Calculated properties

the gas-phase ion-pair formation e⁻ + Zr(OH)2 → Zr(OH)⁺ + OH⁻ + e⁻
functional: r²SCAN-D4//ωB97X-D3(BJ)
remark: not checked against measurements; a ground state's spin is unsure
Eth (thermochemical, 0 K): 9.92 eV

the gas-phase dissociative ionization e⁻ + TaF4(NCO) → TaF3(NCO) + F⁺ + 2 e⁻
functional: PBE0-D3(BJ)//ωB97X-D3(BJ)
remark: not checked against measurements
Eth (thermochemical, 0 K): 23.25 eV

dissociative electron attachment to gas-phase SnF₂Cl₂ yielding SnFCl₂⁻ + F
functional: B2GP-PLYP-D3(BJ)//ωB97X-D3(BJ)
remark: not checked against measurements
Eth (thermochemical, 0 K): 0.40 eV

gas-phase dissociative electron attachment e⁻ + YH(OMe)2 → YH(OMe) + OCH3⁻
functional: ωB97M-V//ωB97X-D3(BJ)
remark: not checked against measurements
Eth (thermochemical, 0 K): 3.49 eV

the gas-phase dissociative ionization e⁻ + GeCl3(dmae) → GeCl3⁺ + dmae + 2 e⁻, dmae: 2-dimethylaminoethoxo
functional: ωB97M-V//ωB97X-D3(BJ)
remark: not checked against measurements
Eth (thermochemical, 0 K): 12.26 eV

gas-phase dissociative ionization e⁻ + HfCl3(SMe) → HfCl3⁺ + SMe + 2 e⁻
functional: ωB97M-V//ωB97X-D3(BJ)
remark: not checked against measurements
Eth (thermochemical, 0 K): 11.64 eV

gas-phase electron-impact dissociative ionization PbS₂ + e⁻ → S⁺ + PbS + 2e⁻
functional: r²SCAN-D4//ωB97X-D3(BJ)
remark: not checked against measurements
Eth (thermochemical, 0 K): 12.29 eV

gas-phase dissociative ionization e⁻ + SiEt(NMe2) → SiEt⁺ + NMe2 + 2 e⁻
functional: CCSD(T)//ωB97X-D3(BJ)
remark: not checked against measurements
Eth (thermochemical, 0 K): 10.88 eV

the gas-phase dissociative ionization e⁻ + RhO2 → RhO⁺ + O + 2 e⁻
functional: PBE0-D3(BJ)//ωB97X-D3(BJ)
remark: not checked against measurements
Eth (thermochemical, 0 K): 12.66 eV

gas-phase dissociative ionization e⁻ + In(MeCp)Me → In(MeCp)⁺ + CH3 + 2 e⁻
functional: PBE0-D3(BJ)//ωB97X-D3(BJ)
remark: not checked against measurements; a structure keeps a stray imaginary mode
Eth (thermochemical, 0 K): 7.67 eV

gas-phase electron-impact dissociative ionization RuOBr₃ + e⁻ → Br⁺ + RuOBr₂ + 2e⁻
functional: PBE0-D3(BJ)//ωB97X-D3(BJ)
remark: not checked against measurements; a ground state's spin is unsure
Eth (thermochemical, 0 K): 13.76 eV

gas-phase dissociative electron attachment e⁻ + Si(nBu)F3 → Si(nBu)F2 + F⁻
functional: r²SCAN-D4//ωB97X-D3(BJ)
remark: not checked against measurements
Eth (thermochemical, 0 K): 3.60 eV